With DFT-PBEsol, we obtain for a nanosheet of SnGeS₂TeSe an average DOS within approximately ±0.4 eV of the Fermi level of 0.238 states/eV per atom.
Calculations on InBP2 (space group R3m) with DFT-PBE yield an average DOS within approximately ±0.4 eV of the Fermi level of 0.083 states/eV per atom.
Calculations on Mo substituting for W in VWN2 (space group Pmm2) (1 in 8) with DFT-PBE yield an average DOS within approximately ±0.4 eV of the Fermi level of 0.445 states/eV per atom.
With PBE+D2, we obtain for the Ga_{Sn} defect (next to 3 S and 3 Te) in Sn₂S₂SeTe (space group P3m1, #156) (+1% biaxial strain in the (0001) plane (indexed on the ordered cell), 25% Ga doping) an average DOS within approximately ±0.4 eV of the Fermi level of 0.253 states/eV per atom.
Calculations on Ag substituting for Cu in HgBa2CuO4 (space group P4/mmm) (1 in 4) with DFT-PBEsol yield an average DOS within approximately ±0.4 eV of the Fermi level of 0.097 states/eV per atom.
Calculations on Hf substituting for Sc in Sc4Ir7Si6 (space group Im-3m) (1 in 8) with DFT-r2SCAN yield an average DOS within approximately ±0.4 eV of the Fermi level of 0.392 states/eV per atom.
Calculations on a neutral W vacancy in WSiC2 (space group P63mc) (32-atom cell) with DFT-PBEsol yield an average DOS within approximately ±0.4 eV of the Fermi level of 0.319 states/eV per atom.
With PBE+D3(BJ), we obtain for the V_{W}[0] defect in WTaS₃Se (space group P3m1, #156) (24-atom supercell) an average DOS within approximately ±0.4 eV of the Fermi level of 0.603 states/eV per atom.
With DFT-PBE, we obtain for Nb substituting for Ta in TaFe2 (space group P63/mmc) (1 in 12) an average DOS within approximately ±0.4 eV of the Fermi level of 1.296 states/eV per atom, a spin polarisation in the vicinity of the Fermi level of -9.73 %, a net spin magnetization integrated over the cell of 25.35 μ_B and a maximum local spin moment of 1.368 μ_B.
Calculations on Hf₉Ta₃In₁₀ intermetallic (space group C2/m, #12) with DFT-PBE yield an average DOS within approximately ±0.4 eV of the Fermi level of 0.853 states/eV per atom and a mixing enthalpy with respect to P63/mmc Ta₆In₅ and P63/mmc Hf₆In₅ of -16.14 meV atom⁻¹.
With optB88-vdW, we obtain for the Bi_{Te} defect (next to 3 Pt) in HfPtSe₂Te₂ (space group P3m1, #156) (on 1 of 8 sublattice sites) an average DOS within approximately ±0.4 eV of the Fermi level of 0.319 states/eV per atom.
With DFT-r2SCAN, we obtain for a neutral Cu-on-Al antisite (next to 6 Al and 6 Cu) in Al2Cu (space group C2/m) (36-atom cell) (remark: doubtful) an average DOS within approximately ±0.4 eV of the Fermi level of 0.323 states/eV per atom.